Calculated properties

| compound | symmetry | system | method | volume [Å³ per atom] |
|---|---|---|---|---|
| PbSn4S5 | R-3m | - | PET-OMat-S (machine-learned potential) | 25.4 |
| γ-MoC | P-6m2 | -2% uniaxial strain along [1-100] | LDA | 9.8 |